First-principles data

When niobium on the zirconium site (NbZr) in ZrCu$_2$Ga [P6$_3$/mmc] (1 in 8) is calculated with DFT (PBEsol), the energy of substitution is 1.12 eV.
When Fe substituting for Rh in TiRhCo2 [P4/mmm] (1 in 8) is calculated with DFT (r2SCAN) (remark: doubtful: the cells may be in different spin or electronic states, so their differences needn't come from the stated change), the energy of substitution is -2.74 eV.
When tantalum on the titanium site (TaTi) in Ti$_2$Rh$_6$B [Fm$\bar{3}$m] (1 in 8) is calculated with DFT (r2SCAN), the energy of substitution is 0.33 eV.
We ran r2SCAN-L on gallium on the tin site (GaSn) (next to 2 S and 4 Se) in HfSnSSe$_3$ [P2/m] (1 in 4) (remark: doubtful: it includes the strain energy of another functional's geometry) and found that its energy of substitution is 0.49 eV.
We ran r2SCAN+rVV10 on silver on the platinum site (AgPt) in RuPt$_2$Al$_4$ [R$\bar{3}$m] (1 in 8) and found that its energy of substitution is 2.35 eV.
When zirconium on the hafnium site (ZrHf) in SrHfPt [P4/nmm] (1 in 8) is calculated with PET-OMat-S (machine-learned potential), the energy of substitution is 0.07 eV.
We ran SevenNet-0 (machine-learned potential) on indium on the zinc site (InZn) in Cu$_2$ZnSiSSe$_3$ [Cm] (1 in 4) and found that its energy of substitution is 0.50 eV.
When selenium on the tellurium site (SeTe) in CsRbTe [P4/nmm] (1 in 8) is calculated with hybrid DFT (HSE06), the energy of substitution is -0.02 eV.
We ran WC on arsenic on the magnesium site (AsMg) in bridgmanite (MgSiO$_3$) (1 in 8) (remark: doubtful: it includes the strain energy of another functional's geometry) and found that its energy of substitution is 7.54 eV.
We ran SOGGA11 on Ti substituting for Ga (site 2 of 2) in CaGa4O7 [C2/c] (1 in 8) (remark: doubtful: it includes the strain energy of another functional's geometry) and found that its energy of substitution is -1.60 eV.
When selenium on the bromine site (SeBr) in ZrIBr$_2$ [Cmcm] (1 in 16) is calculated with r2SCAN-L (remark: doubtful: it includes the strain energy of another functional's geometry), the energy of substitution is 0.12 eV.
When oxygen on the nitrogen site (ON) (next to 6 Ta) in Ta$_2$Nb$_4$C$_3$N$_3$ [P$\bar{3}$m1] (1 in 12) is calculated with hybrid DFT (HSE06), the energy of substitution is -1.07 eV.
When lutetium on the palladium site (LuPd) in cubic PdSe$_2$ (1 in 8) is calculated with DFT (r2SCAN), the energy of substitution is -2.81 eV.
When Se substituting for O in LiNbO2 [P63/mmc] (1 in 16) is calculated with DFT (r2SCAN) (remark: doubtful), the energy of substitution is 5.28 eV.
We ran DFT (r2SCAN) on palladium on the iridium site (PdIr) in ScIrO$_4$ [P2$_1$/c] (1 in 8) (remark: doubtful: a missing or small moment may come from starting with too little spin, or none) and found that its energy of substitution is 1.49 eV.
When C substituting for N (next to 4 Hf and 2 Zr) in Hf3ZrN2 [C2/m] (1 in 12) is calculated with hybrid DFT (HSE06), the energy of substitution is 1.71 eV.
When lead on the silver site (PbAg) (10-fold site) in LaAg$_9$Zn$_3$ [P$\bar{1}$] (1 in 18) is calculated with DFT (r2SCAN), the energy of substitution is 0.45 eV.
We ran optB88-vdW on Fe substituting for Si in Ru2Si [Pnma] (1 in 8) (remark: doubtful: it includes the strain energy of another functional's geometry) and found that its energy of substitution is 1.28 eV.
When Sb substituting for Se (site 5 of 6) in TaW3S2Se6 [Pm] (1 in 12) is calculated with HSE06+D3(BJ), the energy of substitution is 2.29 eV.
When Ga substituting for Ge (next to 1 Ge, 3 Hf and 5 Mo) in Hf2Mo3Ge4 [P21/c] (1 in 16) is calculated with PET-MAD-S 1.6 (machine-learned potential), the energy of substitution is 0.03 eV.
We ran DFT (r2SCAN) on antimony on the sulfur site (SbS) (next to 1 In, 2 Mg and 1 Sc) in MgScInS$_4$ [Imma] (1 in 16) and found that its energy of substitution is 3.60 eV.
When gallium on the gold site (GaAu) (next to 8 Au and 6 Mg) in Mg$_2$Au$_4$Sn [C2/m] (1 in 24) is calculated with vdW-DF2 (remark: doubtful: it includes the strain energy of another functional's geometry), the energy of substitution is -0.20 eV.
We ran DFT (PBEsol) on tellurium on the phosphorus site (TeP) in Sc$_2$HfP$_2$ [P4/mbm] (1 in 16) and found that its energy of substitution is 1.63 eV.
When phosphorus on the sulfur site (PS) (site 3 of 3) in ZrSn$_2$S$_3$Se$_3$ [P3m1] (1 in 12) is calculated with DFT (r2SCAN) (remark: doubtful: it includes the strain energy of another functional's geometry), the energy of substitution is 2.09 eV.
We ran MACE-MPA-0 (machine-learned potential) on lead on the arsenic site (PbAs) in BaRu$_2$AsP [I4mm] (1 in 5) and found that its energy of substitution is 2.24 eV.
When chlorine on the bromine site (ClBr) in CsBrF$_6$ [R$\bar{3}$m] (1 in 4) is calculated with PET-OMat-S (machine-learned potential), the energy of substitution is 2.41 eV.
We ran vdW-DF3-opt1 on Ge substituting for Bi in YSc2CBi [P2/m] (1 in 6) (remark: doubtful: it includes the strain energy of another functional's geometry) and found that its energy of substitution is -0.23 eV.
We ran r2SCAN+SOC on fluorine on the chlorine site (FCl) (site 2 of 2) in Na$_2$AgPbCl$_6$ [R3] (1 in 24) (remark: doubtful: it includes the strain energy of another functional's geometry) and found that its energy of substitution is -1.47 eV.
When platinum on the zirconium site (PtZr) in 1T-ZrTe$_2$ [P$\bar{3}$m1] (1 in 9) is calculated with PET-OMat-S (machine-learned potential) (remark: doubtful: it includes the strain energy of another functional's geometry), the energy of substitution is 2.51 eV.
We ran SevenNet-0 (machine-learned potential) on fluorine on the oxygen site (FO) in BaSrHfNbO$_6$ [F$\bar{4}$3m] (1 in 24) and found that its energy of substitution is 0.79 eV.
We ran BEEF-vdW on manganese on the zinc site (MnZn) (site 3 of 4) in Cd$_3$Zn$_4$O$_7$ [Cm] (1 in 12) (remark: doubtful: it includes the strain energy of another functional's geometry) and found that its energy of substitution is -0.16 eV.
We ran mBEEF on phosphorus on the tellurium site (PTe) in CuHg$_2$GaTe$_4$ [I$\bar{4}$2m] (1 in 16) (remark: doubtful: it includes the strain energy of another functional's geometry) and found that its energy of substitution is 0.91 eV.